Simulation summary

When cubic OsGe in P2$_1$3, No. 198 is calculated with PET-MAD-S 1.6 (machine-learned potential) (remark: without LO-TO splitting), the highest phonon wavenumber at q = 0 (without LO–TO splitting) is 326 cm⁻¹.
When cubic MgAg$_2$In in Fm$\bar{3}$m, No. 225 is calculated with PET-OMat-S (machine-learned potential) (remark: without LO-TO splitting), the highest phonon wavenumber at q = 0 (without LO–TO splitting) is 187 cm⁻¹.
We ran PET-OMat-S (machine-learned potential) on orthorhombic PbMgSSe in Pmm2, No. 25 (remark: without LO-TO splitting) and found that its highest phonon wavenumber at q = 0 (without LO–TO splitting) is 315 cm⁻¹.
When orthorhombic TiWN$_2$ in Pmm2, No. 25 is calculated with DFT (LDA) (remark: doubtful: differences from other cells or methods may come from unequal k-meshes, smearings or other settings; without LO-TO splitting), the highest phonon wavenumber at q = 0 (without LO–TO splitting) is 650 cm⁻¹.
We ran DFT (r2SCAN) on tetragonal GaBSb$_2$ in P$\bar{4}$m2, No. 115 (remark: without LO-TO splitting) and found that its highest phonon wavenumber at q = 0 (without LO–TO splitting) is 529 cm⁻¹.
We ran MACE-MPA-0 (machine-learned potential) on tetragonal TiYAl$_2$O$_6$ in P4/mmm, No. 123 (remark: without LO-TO splitting) and found that its highest phonon wavenumber at q = 0 (without LO–TO splitting) is 854 cm⁻¹.
We ran MACE-MPA-0 (machine-learned potential) on LaCoP3 in C2/m (remark: without LO-TO splitting) and found that its highest phonon wavenumber at q = 0 (without LO–TO splitting) is 460 cm⁻¹.
We ran DFT-PBEsol on AgCuSn in I4/mmm (remark: without LO-TO splitting) and found that its highest phonon wavenumber at q = 0 (without LO–TO splitting) is 195 cm⁻¹.
When AgCuAuSn in F-43m is calculated with PET-OMat-S (machine-learned potential) (remark: without LO-TO splitting), the highest phonon wavenumber at q = 0 (without LO–TO splitting) is 126 cm⁻¹.
We ran PET-OMat-S (machine-learned potential) on tetragonal K$_2$TaBiO$_6$ in P4/mmm, No. 123 (remark: without LO-TO splitting) and found that its highest phonon wavenumber at q = 0 (without LO–TO splitting) is 684 cm⁻¹.
When hexagonal Zn$_2$PBr in P$\bar{6}$m2, No. 187 is calculated with DFT (LDA) (remark: without LO-TO splitting), the highest phonon wavenumber at q = 0 (without LO–TO splitting) is 203 cm⁻¹.
We ran DFT (LDA) on L10 MnGa in P4/mmm, No. 123 (remark: without LO-TO splitting) and found that its highest phonon wavenumber at q = 0 (without LO–TO splitting) is 283 cm⁻¹.